| Crystal | Symmetry | Case | Method | Result |
|---|---|---|---|---|
| AcGaF6 | R-3m | at 16 GPa | r2SCAN+SOC | calculated bandgap 7.96 eV |
| YZnNS | R-3m | - | r2SCAN+D3(BJ) | a 3.680 Å; c lattice constant 35.62 Å; mass density 4.779 g/cm3; mean nearest-neighbor separation 2.333 Å |